crystal & system & method & remark & reactive adsorption energy relative to the gas-phase molecule (negative = exothermic) [eV] \\
\hline
hexafluorobutadiene adsorbed on Si(100)-(2×1), with one OH and one H on each dimer, and every OH on the same side of the row & coverage 0.85 per nm², reacted: split into C4F5 (on Si) and F (on Si), 1 C-F bond opened & RPBE-D3//r2SCAN+rVV10 & not checked against measurements; other products may be lower & -2.37 \\